Simulation summary

We ran r2SCAN+rVV10 on a Cl atom (bonded to Al; accepting 2 H bonds from O) of intact adsorbed AlMe2Cl on amorphous Si2N2O with 1.7 NH2, 3.4 OH and 3.4 NH per nm² (coverage 0.85 per nm²) (remark: one small patch, and a learned potential made the glass; the surface is metastable, as it has a lower form) and found that its interatomic distance between bonded Cl and Al atoms is 2.21 angstrom, its min. accepted H-bond length (H···A, donor O) is 2.09 angstrom and its vertical position with respect to the top non-H surface atom prior to adsorption is 1.0 angstrom.
When a Cl atom (bonded to Al; one of 2 alike) of intact adsorbed AlMeCl2 on Ru(0001) with 1 ML of H in fcc sites (coverage 0.99 × 10¹⁴ cm⁻²) is calculated with r2SCAN+rVV10, the interatomic distance between bonded Cl and Al atoms is 2.14 angstrom and the vertical position with respect to the top non-H surface atom prior to adsorption is 3.5 angstrom.